a free-standing (101) film of 8 cation layers cut from polar orthorhombic (Pca21) ZrO2, polar axis c, in-plane lattice relaxed, with areas as cut, bare, faces named by its polarization as cut by r²SCAN on r²SCAN+rVV10 geometries (remark: not checked against measurements; the film left that phase as it relaxed, and what it became depends on the search) -> E<sub>vac</sub>(P+ face) − E<sub>vac</sub>(P− face) 0.00 eV
Mo (#229), ordered alloy with Pb substituting for 1 of 16 Mo atoms, neutral Mo15Pb cell of symmetry Pm-3m, in tension along [100], other stresses relaxed by DFT-PBEsol (remark: not checked against measurements; earlier instabilities weren't tested) -> ideal tensile strength (first maximum of the true stress) 20.8 GPa, ε<sub>eng</sub> at peak tensile stress 12.5 %, change in ideal tensile strength relative to the pure host -30.9 %
NiSi (#62), pair of substitutional arsenic (replacing silicon) and interstitial hydrogen atoms, MnP type structure, 96-site supercell, 2.61 Å apart, sharing 2 host neighbours, H beside 3 Ni and 2 Si by DFT (r2SCAN) (remark: not checked against measurements) -> binding energy of the complex (positive if association is favoured) -0.040 eV
gaseous Ru(acac)2, name: bis(acetylacetonato)ruthenium by binary-encounter-Bethe (BEB) theory on G0W0 levels//ωB97X-D3(BJ) (remark: not checked against measurements) -> Maxwellian-averaged ionization rate coefficient at an electron temperature of 2 eV 1.8e-15 m³/s, Maxwellian-averaged ionization rate coefficient at an electron temperature of 3 eV 1.1e-14 m³/s, Maxwellian-averaged ionization rate coefficient at an electron temperature of 5 eV 5.9e-14 m³/s, Maxwellian-averaged ionization rate coefficient at an electron temperature of 10 eV 2.8e-13 m³/s
alpha-quartz GeO<sub>2</sub> (#152), vacancy–H defect pair (V<sub>Ge</sub>–H<sub>i</sub>), charge -3, C1 symmetry, local vibrational mode: the 3rd highest of 3, mostly of atoms other than the defect's H, in a phonon gap by DFT (r2SCAN) (remark: its lab check passed, but had no case like this) -> harmonic frequency 800 1/cm, harmonic vibrational frequency (72-site supercell, single k-point) 803 1/cm, harmonic LVM frequency with one ¹⁶O located 1.05 Å from the defect H replaced by ¹⁸O 766 1/cm
ScI<sub>3</sub>* → ScI<sub>2</sub>* + I* on Al/Sc-terminated Al<sub>3</sub>Sc(111) with 3.4 preadsorbed CH<sub>3</sub>CH(CH<sub>2</sub>)CH<sub>3</sub> per nm², 1.16 nm² cell by rev-vdW-DF2 (remark: the barrier may be too high, as the path starts above the reactants' lowest state; the saddle has no imaginary mode on a rigid slab; the layer rearranges into a higher form than its reference, and a lower one may exist) -> stretched Sc-I bond length in the TS geometry (bond breaking) 3.63 Å, net QTAIM charge on the adsorbate in the transition state -0.31 e, ZPE correction to the forward barrier -0.01 eV
zinc-blende InP (F-43m), F on P's site, charge +2, F relaxed off the site by HSE06 (partly with r²SCAN force constants) + T-matrix (remark: not checked against measurements; the defect's scattering is probably a little low; a charged defect's resonance can depend on the cell's size; rough, as a distortion around the defect is nearly unstable) -> lowest phonon scattering resonance frequency (sharp or broad) from phase-shift analysis 1.4 THz
near-interface Si dangling bond with two Si and one Ge back-bonds at SiO<sub>2</sub> on Si-strained Si<sub>0.5</sub>Ge<sub>0.5</sub>(001), 0.8 Å into the Si0.5Ge0.5 from interface 2, total charge 0, reaction: Si-H + HF → Si-F + H2 by HSE06 + transition-state theory with a kT/h prefactor (remark: one path at one site in one model; not checked against measurements) -> base-10 logarithm of the reverse rate constant (s⁻¹) including zero-point energy at 125 °C -8.8, base-10 logarithm of the reverse rate constant (s⁻¹) including zero-point energy at 400 °C 0.3